Calculated properties

At the r²SCAN level, cubic rubidium tantalate shows a density ρ of 7.96 g/cm^3, an energy above the convex hull of competing phases of 24 meV per atom and an energy of cohesion of 6.25 eV/atom.
At the r²SCAN level, TlV4Se5S3 (space group Cm) shows a ΔHf of -0.91 eV/atom.
At the r²SCAN level, SrYScHf2N5 (space group R3m) shows a V/N of 13.2 A^3/atom.
At the r²SCAN level, the (110) surface of MgMnSc4S8 (space group F-43m) (remark: on (110), next to Mn and S) shows an activation barrier Ea for dissociative adsorption of H2(g) calculated with the r2SCAN functional of 1.52 eV, a ΔE‡_diss(H2*, r²SCAN) of 1.69 eV and an ETS(H2 dissociation, r²SCAN) of 1.52 eV.
At the r²SCAN level, the (210) face of CdSiN2 (space group Pna21) (remark: may be polar) shows a surface energy per unit area of 1.88 J m-2.
At the r²SCAN level, LiCuZnSiS4 (space group I-4) shows a K0 of 67 GPa.
According to r2SCAN+rVV10, Li3ThSnAs3 (space group R-3m) has a density ρ of 5.61 g/cm^3 and an energy of cohesion of 3.89 eV/atom.
According to r²SCAN, LaNi8P2 (space group C2/m) has a density ρ of 8.10 g/cm^3, an energy above the convex hull of competing phases of 32 meV per atom, an energy of cohesion of 4.84 eV/atom and a DOS(EF) of 0.59 per eV per atom.
At the r2SCAN+rVV10 level, Mn2TaSi (space group Fm-3m) shows a total magnetic moment per atom of 0.25 μB per atom.
According to r²SCAN, WMoC (space group P31m) has a calculated E_gap of 0.00 eV.
At the PBEsol level, Na2SrGeSb2(PO4)6 (space group C2/c) shows a V/N of 12.9 A^3/atom.
According to r2SCAN+rVV10, the (111) surface of Hf3Zn3N (space group Fd-3m) has a surface energy per unit area of 2.17 J m-2.
According to r²SCAN, Zr4TiC2N3 (space group C2/m) has a ΔHf of -1.56 eV/atom.
According to r²SCAN, Au4In7Bi (space group P-43m) has a V/N of 24.5 A^3/atom.
At the r²SCAN level, LiMg3Cu4Sb4 (space group P-43m) shows a ΔHf of -0.37 eV/atom.
At the r²SCAN level, the (112) surface of Mn2Ni4InGa (space group P4/mmm) shows an electron work function of 4.62 eV.
According to r²SCAN, YCoNi4 (space group Cmmm) has a total magnetic moment per atom of 0.55 μB per atom.
At the r2SCAN+rVV10 level, Cs5La12Ga18Ge10 (space group Pmm2) shows a density ρ of 5.39 g/cm^3, an energy above the convex hull of competing phases of 60 meV per atom, an energy of cohesion of 4.02 eV/atom and a DOS(EF) of 0.35 per eV per atom.
According to r²SCAN, the (001) surface of Fe2OsAlGe2 (space group I4mm) (remark: on the first side of (001), nearest to Ge) has an activation barrier Ea for dissociative adsorption of H2(g) calculated with the r2SCAN functional of 0.16 eV and an ETS(H2 dissociation, r²SCAN) of 0.16 eV.
According to r2SCAN+rVV10, La2YMgO5Cl (space group P21/c) has a density ρ of 5.42 g/cm^3, an energy above the convex hull of competing phases of 83 meV per atom and an energy of cohesion of 6.53 eV/atom.
At the r2SCANh level, CuGa14TaN16 (space group Pmm2) shows a V/N of 11.5 A^3/atom.
According to r²SCAN, Tl2Ca2HfTa2O10 (space group P21/c) has a density ρ of 8.00 g/cm^3, an energy above the convex hull of competing phases of -8 meV per atom and an energy of cohesion of 6.43 eV/atom.
At the HSE06 level, SbO(AsO4) (space group P212121) shows a calculated Eg^dir of 3.99 eV.
According to r²SCAN, CaPd5Zn2 (space group I4/mmm) has a V/N of 15.6 A^3/atom.